Calculated properties

According to r2SCAN, a (112)-oriented orthorhombic AlFeMn₂ surface (space group Imm2, No. 44) (remark: on the second side of (112), nearest to Fe and Mn) has a r2SCAN NH₃* dissociation barrier of 0.76 eV, a ΔE‡_diss from NH₃(g) (r²SCAN) of 0.04 eV, a r²SCAN co-adsorption energy of adjacent NH₃ fragments of -1.11 eV and a transition-state energy E_TS for dissociative adsorption of NH₃ (r²SCAN) of 0.04 eV.